Computed values

Crystal  Symmetry  Case  Theory  Remark  Result
adsorbed CH₂OH on Me-amd-precovered (2.4 nm⁻²) Ru(101̄5)  -  1.69 nm² cell, Me-amd: N,N'-dimethylacetamidinate  rev-vdW-DF2  this method missed its lab check on clean surfaces; the clean surface's cell may differ in width  change in adsorption energy from the clean surface (positive if weaker) 0.50 eV
gaseous MoSCl4  -  name: tetrachlorosulfidomolybdenum  binary-encounter-Bethe (BEB) theory on G0W0 levels//ωB97X-D3(BJ)  not checked against measurements  total electron-impact ionization cross section at 12 eV 0.550 Å²; total electron-impact ionization cross section at 15 eV 3.56 Å²; total electron-impact ionization cross section at 20 eV 9.22 Å²; total electron-impact ionization cross section at 30 eV 16.3 Å²; total electron-impact ionization cross section at 50 eV 21.5 Å²; total electron-impact ionization cross section at 70 eV 22.3 Å²
amorphous InGaZnO4 with 6.9 OH per nm²  -  band of the O-H stretch of OH bonded to Al and In (one mode per cell) at the reacting site before the step O-H* + O-AlMe2* → (O)2AlMe* + CH4 (earlier: AlMe3 monomer binds at O-H and loses Me as CH4), 1.2 nm² cell  rev-vdW-DF2  not checked against measurements; one small patch, and a learned potential made the glass  infrared intensity (per cell, field normal to the surface) 17 km/mol
one Bi adatom at the triangular-microfaceted B step of the Rh(111) surface  -  -  transition-state theory on RPBE with PBEsol's prefactor  the same calculation in r2SCAN+rVV10 missed its lab check on barriers; the prefactor is assumed, and may be tenfold off  rate per path of descending the step by exchange (25 °C) 110 s⁻¹; rate per path of descending the step by exchange (100 °C) 12000 s⁻¹; rate per path of descending the step by exchange (250 °C) 2.4e+06 s⁻¹; rate per path of descending the step by exchange (400 °C) 4.6e+07 s⁻¹
amorphous multicomponent oxide with In, Ga and Zn cations in a mole ratio of 2:1:3  -  O atom (bonded to 2 In and 1 Ga; 3.78 Å from the defect) at interstitial H (charge +1; as a hydroxyl; nearest metals In at 2.5 Å, Zn at 2.6 Å, In at 2.6 Å, Zn at 2.7 Å and Zn at 2.8 Å)  HSE06 on r²SCAN geometries  such values missed their lab check; a learned potential made the glass  quadrupole coupling C_Q of ¹⁷O 5.42 MHz
ZnO (zinc oxide)  -  pair made of a substitutional silver impurity at the zinc site and a vacant oxygen site, net spin 0 μB at charge +1 and 1 μB at charge 0  DD-r²SCAN  one charge is never the lowest (negative U); such values missed their lab check  vertical photoionization energy (electron release from charge 0) 2.24 eV; vertical emission energy if radiative (hole capture at charge 0) 1.11 eV
h-boron nitride  #194  nitrogen-on-boron antisite, at the measured lattice, charge +1, spin 1/2, about D3h symmetry, nucleus: B with 3 N at 1.44 to 1.46 Å, 5.0 Å from the atom with the most spin, mean of 6 alike  PBEsol on HSE06 geometries  -  isotropic ¹¹B hyperfine coupling a -0.37 MHz; axial ¹¹B hyperfine coupling b (A∥ = a + 2b) 0.17 MHz; quadrupole coupling eQVzz/h of ¹¹B 3.41 MHz; net spin on the atom (in its Voronoi cell) 0.000 electrons
parallel bilayer of GaSe-type AlSe on PtSe2 with its upper layer shifted 1/6 of the cell's long diagonal from AbC CaaC stacking  -  sites lettered from the bottom, anions in capitals, strained to a common lattice, AbC AbbA is at 1/3  r²SCAN+rVV10  not checked against measurements  energy relative to AbC AbbA stacking 42.84 meV per unit cell; interlayer spacing between the facing atomic planes 3.622 Å; electrostatic potential step (vacuum above minus below) 136.0 mV
Ga₂O₃ (amorphous)  -  O atom (bonded to 3 Ga; 3.69 Å from the defect) at an O vacancy holding one H (charge +1; as H on metal; the missing O was bonded to 3 Ga; nearest metals Ga at 1.9 Å, Ga at 1.9 Å, Ga at 2.2 Å, Ga at 3.2 Å and Ga at 3.4 Å)  HSE06 on r²SCAN geometries  such values missed their lab check; a learned potential made the glass  quadrupole coupling C_Q of ¹⁷O 6.96 MHz
Cl on O's site in amorphous In-Ga-Zn oxide (In:Ga:Zn = 1:4:1)  -  -  HISS  a learned potential made the glass; not checked against measurements; some of its traps are shallow in r2SCAN, and may ionise in a larger cell  standard deviation over sites of the transition level (+1/-1) 0.28 eV
InP (indium phosphide)  -  pair made of a substitutional sulfur impurity at the phosphorus site and a vacant phosphorus site, charge +1, spin 1/2, about C1 symmetry, nucleus: In with 2 P at 2.63 to 2.71 Å and 2 In at 3.22 to 3.23 Å, 3.22 Å from the atom with the most spin  PBEsol on HSE06 geometries  this charge is never the stable one  net spin on the atom (in its Voronoi cell) 0.142 electrons
V_O–2F complex near the interface of m-HfO₂(001) on a-SiO₂  -  0.8 Å into the monoclinic HfO2 from interface 2  HSE06  one site in one model; a lower state of another sort isn't counted; not checked against measurements  binding energy (positive if bound) relative to 2 free F atoms (Fermi level at the VBM of monoclinic HfO2) 4.86 eV; binding energy (positive if bound) relative to 2 free F atoms (Fermi level at mid-gap of monoclinic HfO2) 10.54 eV
amorphous indium gallium oxide with an atomic In:Ga ratio of 2:1  -  Ga atom (bonded to 5 O at 1.92 to 1.98 Å), defect-free, quenched sample 8  HSE06 on r²SCAN geometries  such values missed their lab check; a learned potential made the glass  quadrupole coupling C_Q of ⁷¹Ga 20.9 MHz
pristine β-Si₃N₄(0001)  -  N atom (bonded to 2 C and Si, and to Si of the surface; N-C 1.51 to 1.52 Å, N-Si 1.93 Å, N-surface Si 1.86 Å) of intact adsorbed SiH2(NEt2)2, coverage 0.67 per nm²  r²SCAN ΔSCF on r²SCAN+rVV10 geometries  not checked against measurements; the surface is metastable, as it has a lower form; partly dissociated, with a bond stretched by over 18%; at best metastable, as a reacted form is lower  core-level N 1s binding-energy shift (relative to N bonded to 2 C and Si in gaseous SiH2(NEt2)2) 1.60 eV; initial-state part of the N 1s shift (relative to N bonded to 2 C and Si in gaseous SiH2(NEt2)2) 2.95 eV; final-state (screening) part of the N 1s shift (relative to N bonded to 2 C and Si in gaseous SiH2(NEt2)2) -1.35 eV
clean AlN(101̄0)  -  surface Al atom (bonded to 3 N, and to O of the adsorbate; level with the adsorbate-free surface's top heavy atom; Al-N 1.83 to 1.94 Å, Al-adsorbate O 1.90 Å) beside intact adsorbed CoCp(CO)2, coverage 1.08 per nm²  HSE06 ΔSCF on r²SCAN+rVV10 geometries  its lab check passed, but had no case like this  core-level Al 2p3/2 binding-energy shift (relative to the substrate's own line) 1.40 eV
amorphous In-Ga-Zn oxide (In:Ga:Zn = 1:3:6)  -  O vacancy (charge +2)  r²SCAN  not checked against measurements; a learned potential made the glass; without the cell's charged background, about 0.2 eV higher per unit of positive charge; with the core hole its sign may differ; some sites aren't minima in HSE06; most sites include a lasting rearrangement of the glass  initial-state O 1s binding-energy shift (averaged over the O within 4 Å of the defect, relative to the same atoms without it, mean over 37 sites) 0.15 eV; initial-state O 1s binding-energy shift (averaged over the O within 4 Å of the defect, relative to the same atoms without it, lowest of 37 sites) -0.17 eV; initial-state O 1s binding-energy shift (averaged over the O within 4 Å of the defect, relative to the same atoms without it, highest of 37 sites) 0.39 eV
2H-WSe₂ (P63/mmc) containing 2.0×10²¹ cm⁻³ substitutional Re_W defects (12.5% of W sites)  -  bulk layered crystal, periodic array of neutral dopants, at the undoped r2SCAN+rVV10 lattice, site symmetry mm2, no spin-orbit coupling  HSE06 on r²SCAN+rVV10 geometries  not checked against measurements; another form is close in energy, and other methods may prefer it; unreliable, as the coarse k-mesh may polarize the carriers falsely; its carriers are neither clearly free nor bound  magnetic moment per dopant 0.79 μB; magnetic moment on Re 0.35 μB; magnetic moment on Re's neighbors 0.08 μB
a free-standing (100) film of 8 cation layers cut from rock salt (Fm-3m) GaN  -  2×2 cell, with 3 H2O taken up on each face per 36 Å² cell  one-shot HSE06 on r²SCAN+rVV10 orbitals and geometries  not checked against measurements; it may have no barrier to the lower form; sensitive to the arrangement of H; only metastable; the k-mesh can miss a band edge  electron affinity (from the bulk band edge, mean of both faces) 3.48 eV
free-standing (001) slab of antipolar orthorhombic (Pbca) ZrO₂ with 6 cation layers  -  indexed on a 10.1 × 5.3 × 5.1 Å cell, bare, doped with 1 Ti for Zr per 53 Å² cell, dopants in the second cation layer  one-shot HSE06 on r²SCAN+rVV10 orbitals and geometries  not checked against measurements; includes a lasting rearrangement of the host; the k-mesh can miss a band edge  ionisation energy (face near the dopants) 8.10 eV; ionisation energy (far face) 7.39 eV; electron affinity (face near the dopants) 3.37 eV; electron affinity (far face) 2.66 eV; calculated band gap (counting any surface states) 4.74 eV
HfO₂(001) (monoclinic, hydroxylated, 7.6 bridging OH/nm²)  -  band of the bend of OH bonded to two Hf (the 2nd highest in wavenumber of 4 such; one mode per cell) at the reacting site after the step O-H* + O-HfCl3* → (O)2HfCl2* + HCl (earlier: HfCl4 binds at O-H and loses Cl as HCl; one surface proton had also moved), 1.1 nm² cell  GGA-PBEsol  such values missed their lab check in r2SCAN+rVV10; the product may have lower forms  harmonic wavenumber 868 cm-1
amorphous multicomponent oxide with In, Ga and Zn cations in a mole ratio of 4:1:1  -  O atom (bonded to 3 In and 1 Zn; 2.76 Å from the defect) at an O vacancy holding two H (charge +2; as one H on metal and a hydroxyl; the missing O was bonded to 3 In; nearest metals In at 2.1 Å, In at 2.1 Å, In at 2.2 Å, In at 3.0 Å and In at 3.5 Å)  HSE06 on r²SCAN geometries  such values missed their lab check; a learned potential made the glass; the structure isn't a minimum in HSE06  quadrupole coupling C_Q of ¹⁷O -1.05 MHz
5-atom Zn cluster on α-cristobalite SiO₂(101) at 4.9 F nm⁻²  -  lowest form found, unreacted with the surface  r²SCAN+rVV10  this method missed its lab check; a larger cell may hold a lower, longer shape  binding energy per atom against isolated adatoms (positive if bound) 0.30 eV; energy to detach one atom as an isolated adatom 0.33 eV; energy per atom relative to the bulk metal 1.24 eV; binding energy per atom against free atoms (positive if bound) 0.44 eV; energy to split into adsorbed clusters of 3 and 2 atoms 1.05 eV
Σ7 (321) symmetric tilt boundary about [1̄11] in CsCl-type RuAl with phosphorus in place of aluminum  -  1.0 solute atoms per nm²  r²SCAN  -  shortest P-Ru distance 2.31 Å; shortest P-Al distance 2.71 Å; Bader charge of the P solute -0.30 e; expansion normal to the boundary, relative to the clean one -0.03 Å
zircon (ZrSiO₄)  -  substitutional tin impurity at the silicon site, with the pure elements as reservoirs  HSE06  not checked against measurements  formation energy with Fermi level in mid gap 6.17 eV; most stable charge with Fermi level in mid gap 0.00 e; formation energy with Fermi level at valence band top (charge 0) 6.17 eV; formation energy with Fermi level at valence band top (charge -2) 16.78 eV